Cs2KCuF6 double perovskite: theory against experiment

Lattice constant a
- calculated, HSE06: 9.026 Å
- calculated, r2SCAN: 8.947 Å
- lab: 8.894 Å (diffraction)